Simulation summary

CCSD(T)//PBE0-D3(BJ) run on gas-phase reaction SnMe3(dmp) → SnMe3 + dmp, dmp: 3-dimethylaminopropyl (remark: not checked against measurements) finished: bond-breaking enthalpy at 298 K = 292.9 kJ mol⁻¹
ωB97M-V//ωB97X-D3(BJ) run on gaseous TeBr(NH2), name: amidobromotellurium finished: Te 5p character of the vertically ionized orbital = 81 %, Br 4p character of the vertically ionized orbital = 17 %, √⟨r²⟩ of the orbital emptied upon vertical ionization = 1.8 Å
LAK on r2SCAN geometries run on amorphous InGaZnO4 (cooled at 270 K/ps), O atom (bonded to 2 In and 1 Ga at 1.97 to 2.16 Å), defect-free, quenched sample 5 (remark: such values missed their lab check; a learned potential made the glass) finished: ¹⁷O quadrupolar coupling constant C_Q = 3.06 MHz
transition-state theory on rev-vdW-DF2//r2SCAN+rVV10 run on Si(111) with one H on each top Si atom, etch step (*Si)GeI3 + HCl(g) → *SiH + GeI3Cl(g) (HCl breaking the last Ge-Si back bond), cell area 1.15 nm² (remark: r2SCAN+rVV10 missed its lab check on barriers; a lower path may exist) finished: log10 of the reaction rate per free site (s⁻¹) from the gas at 1 Torr and 25 °C = -30.4, log10 of the reaction rate per free site (s⁻¹) from the gas at 1 Torr and 250 °C = -16.1, log10 of the reaction rate per free site (s⁻¹) from the gas at 1 Torr and 600 °C = -8.3, log10 of the surface reaction rate constant in s⁻¹ at 25 °C, from the adsorbed state = -24.9, log10 of the surface reaction rate constant in s⁻¹ at 250 °C, from the adsorbed state = -9.1
r2SCAN+rVV10 run on clean (0001) surface of ruthenium, reaction [C4H7O]* + Ru(chd)(CO)3 → [C4H7O]Ru(chd)(CO)2* + CO (Ru(chd)(CO)3 = tricarbonyl(1,3-cyclohexadiene)ruthenium) at a full inhibitor layer of butanal (bound by butanal → C4H7O* + ½ H2; 3.8 per nm²), supercell area of 1.57 nm² (remark: not checked against measurements; an unconfirmed saddle) finished: ETS relative to the separated reactants = 1.86 eV, Ea from the adsorbed state = 2.62 eV
ωB97M-V/SMD//B3LYP-D4 with 12 explicit outer waters run on [Pd(NH2OH)(OH)(H2O)2]+ in water, square planar, singlet, ligand bound by 1 amine N, protonated at O on N; ligand, in any protonation state: hydroxylamine finished: total IAO charge of the explicit outer hydration shell = 0.29 e
rev-vdW-DF2 run on reaction Ir(Me-amd)(CO)2* + O* → Ir(Me-amd)(CO)* + CO2* on Ir(111), Me-amd: N,N'-dimethylacetamidinate finished: iridium-carbon distance in the activated complex (bond being broken) = 3.15 Å, C-O separation at the saddle point for the nascent bond = 1.84 Å, abs(ν_imag) at the TS, rigid slab = 408 1/cm, q_Bader(ads) at the TS = -0.41 e, zero-point vibrational energy correction to the forward reaction barrier = 0.00 eV
optB88-vdW//rev-vdW-DF2 run on SiCl2CH3 adsorbed on Si-terminated TiSi(210) (axes b < c < a) (remark: the same calculation in rev-vdW-DF2 missed its lab check) finished: formation energy w.r.t. CH4(g) + SiH4(g) + HCl(g) + H2(g) = -3.01 eV
ωB97M-V//PBE0-D3(BJ) run on gas-phase reaction GaH2(NHMe) → GaH2 + NHMe (remark: not checked against measurements) finished: bond-breaking enthalpy at 298 K = 359.4 kJ mol⁻¹, reaction Gibbs free energy at 298 K and 1 bar = 310 kJ mol⁻¹, reaction Gibbs free energy at 500 K and 1 bar = 276 kJ mol⁻¹, reaction Gibbs free energy at 700 K and 1 bar = 243 kJ mol⁻¹
PBEsol at r2SCAN's lattice run on baddeleyite-type HfO2, O–Sn complex (O_i–Sn_Hf), charge 0, at a 3-fold site of O, C1 symmetry, local vibrational mode: the only one, mainly a stretch of O-O (remark: its lab check passed, but had no case like this) finished: harmonic vibrational frequency = 891 1/cm
PBE0-D3(BJ)/SMD//B3LYP-D4 with no outer waters run on aqueous half-reaction [Pd(OH)4(H2O)2] + 2 H⁺ + 2 e⁻ ⇌ [Pd(OH)2(H2O)2] + 2 H2O (remark: the same calculation in ωB97M-V/SMD missed its lab check; the method's mean absolute error on like measurements is 0.38 V) finished: standard redox potential (vs. SHE) = 1.55 V
BEEF-vdW on rescaled rev-vdW-DF2 geometries run on CsCl-type RuSi(110) slab with one F-for-Si substitution 4.2 Å below its Ru/Si-terminated surface (remark: the same calculation in rev-vdW-DF2 missed its lab check on pure metals) finished: energy to replace one silicon atom with fluorine, referred to gaseous HF less half a molecule of H2 and to solid silicon = 3.68 eV
PBE0-D3(BJ)//ωB97X-D3(BJ) run on removal of one iodine atom from an isolated GeBr3I molecule to leave GeBr3 (remark: not checked against measurements) finished: BDE at 0 K = 2.40 eV
PBE0-D3(BJ)//ωB97X-D3(BJ) run on gaseous SbH2(SMe), name: dihydrido(methanethiolato)antimony (remark: not checked against measurements) finished: vertical IE = 8.83 eV, adiabatic ionization potential = 8.37 eV, adiabatic electron affinity (EA_a) = 0.34 eV, vertical detachment energy (VDE) of the anion = 1.06 eV
LDA run on HfO2:Sn (3.12 cat%) in the monoclinic P21/c phase, zero external stress, random alloy modelled by one Hf31SnO64 SQS (remark: not checked against measurements) finished: energy above the polar orthorhombic phase (Pca2_1) = -46.9 meV per formula unit
LDA run on polar orthorhombic (Pca21) Hf0.5Zr0.5O2 with Al on 6.25% of the cation sites, Ge on 3.12% of the cation sites and compensating vacancies on 1.56% of the O sites, stress-free, one quasi-random Zr15Hf14Al2GeO63 cell, single domain, axis 1 the long one and 3 along the polarization as counted from fluorite (remark: not checked against measurements) finished: piezoelectric tensor component e33 = -1.34 C/m², piezoelectric tensor component e31 = -1.10 C/m², piezoelectric tensor component e32 = -1.47 C/m², piezoelectric tensor component e15 = -0.17 C/m², piezoelectric tensor component e24 = 1.03 C/m²
transition-state theory on rev-vdW-DF2//r2SCAN+rVV10 run on non-crystalline SiO2 with 4.1 surface OH groups per square nanometer, reaction O-H* + Ru(EtCp)2 → O-Ru(EtCp)* + EtCpH (Ru(EtCp)2 = bis(ethylcyclopentadienyl)ruthenium) at a full inhibitor layer of 2,2,6,6-tetramethyl-3,5-heptanedione (enol) (bound by Hthd + OH* → C11H19O2* + H2O; 1.4 per nm²), less one molecule per cell,, surface cell area 1.45 nm², p = 10 Pa (remark: not checked against measurements; one patch of a glass that a learned potential made; the slab has a lower form; with estimated vibrations) finished: activation energy of the reaction from the adsorbed state, from the local Arrhenius slope at 250 °C = 1.53 eV, log k (base 10, k in s⁻¹) for the surface reaction from the adsorbed state at 250 °C = -1.5, log10(k_rev/s⁻¹) at 250 °C = 4.4, Ea for desorption of the gaseous product (Arrhenius, 250 °C) = 2.02 eV, decadic logarithm of the rate constant for release of the gaseous product from the surface in s⁻¹ at 250 °C = -3.8, log10 of the forward rate per site in s⁻¹ at 250 °C, ignoring the reverse reaction = -7.7
r2SCAN run on beta-Si3N4, Sb-on-Si substitution, charge state -1 (remark: such values missed their lab check) finished: initial-state EB(defective) − EB(pristine) for Si 2p, averaged over 2 atoms 3.0 Å from the defect center = -0.49 eV, initial-state N 1s core-level binding energy shift relative to the pristine crystal for an atom 3.6 Å from the defect center = -0.23 eV, initial-state Si 2p core-level binding energy shift relative to the pristine crystal for an atom 3.6 Å from the defect center = -1.47 eV, initial-state N 1s core-level binding energy shift relative to the pristine crystal for an atom 3.7 Å from the defect center = -0.76 eV, initial-state Si 2p core-level binding energy shift relative to the pristine crystal for an atom 3.7 Å from the defect center = -1.49 eV, initial-state N 1s core-level binding energy shift relative to the pristine crystal for an atom 4.1 Å from the defect center = -0.71 eV
rev-vdW-DF2 run on CH3N(C)CH3 adsorbed on the Cu(111) surface finished: net adsorbate charge (Bader partitioning of the electron density) = -0.21 e, adsorbate-induced work function change, one adsorbate per 0.9 nm² = -1.28 eV, largest harmonic frequency of the adsorbed species = 3044 1/cm
r2SCAN with half a core hole run on non-crystalline In–Ga–Zn oxide with [In]:[Ga]:[Zn] = 3:1:1, O atom (neighbours In at 2.08 Å (which has 5 O), In at 2.11 Å (6 O), In at 2.16 Å (5 O)), defect-free, melt-quenched sample 3, broadened by 1 eV, energy scale aligned to the experimental peak of ZnO (remark: not checked against measurements; a learned potential made the glass) finished: peak absorption cross section at the oxygen K edge (1st peak out of 3) = 0.96 Mb, cross section at the 2nd of 3 maxima in the O K-edge NEXAFS = 1.32 Mb, absolute height of the 3rd of 3 oxygen K-edge absorption peaks = 0.43 Mb
HSE06-D3(BJ)//r2SCAN+rVV10 run on amorphous Al2O3 with 7.2 OH per nm², full inhibitor layer of butylphosphonic acid (bound by BuPO3H2 + OH* → PC4H10O3* + H2O), 1.11 nm² cell, 5.4 molecules per nm² (remark: r2SCAN+rVV10 missed its lab check on layers' densities and losses; one patch of a glass that a learned potential made; the slab has a lower form) finished: mean ΔE_rxn per molecule = -1.30 eV, energy change on re-adsorption of the most loosely bound inhibitor molecule = -1.35 eV
LAK on r2SCAN geometries run on non-crystalline In–Ga–Zn oxide with [In]:[Ga]:[Zn] = 1:1:2, O atom (bonded to 1 Ga and 2 Zn; 3.71 Å from the defect) at interstitial H (charge -1; as a hydroxyl; nearest metals Ga at 2.3 Å, Zn at 2.4 Å, Zn at 2.5 Å, Zn at 2.5 Å and In at 3.1 Å) (remark: such values missed their lab check; a learned potential made the glass; it may ionize in a larger cell; metals trap two of the electrons, and in HSE06 such forms are almost never as stable as charge +1) finished: ¹⁷O quadrupolar coupling constant C_Q = 4.69 MHz
r2SCAN run on O-site-doped ZnO (P63mc, [H]/([H]+[O]) = 2.78%, N_H = 1.2×10²¹ cm⁻³), periodically repeated neutral impurity with 3m point symmetry, at the pure host's r2SCAN lattice constants (remark: not checked against measurements; another form is close in energy, and other methods may prefer it) finished: average first-shell distance around hydrogen = 2.021 Å, shortest H nearest-neighbor distance = 2.013 Å, max. H NN distance = 2.024 Å, H displacement from the substitutional site = 0.01 Å, avg. NN bond length of the replaced host atom (undoped) = 1.973 Å, mean lattice strain Δa/a on cell relaxation = 0.085 %
r2SCAN run on unsaturated bond on a Ga atom bonded to three As atoms, close to the interface of HfO2 on GaAs(110), 1.0 Å into the GaAs from interface 2, the lower (110) face of GaAs against HfO2, total charge +1, reaction: Ga-H + H in a bond of the channel → bare Ga + H2 (remark: one path at one site in one model; the bonds that change differ from those named; not checked against measurements) finished: activation barrier in the forward direction = 0.99 eV, Ea,rev = 0.66 eV, ΔE = E_final − E_initial = 0.33 eV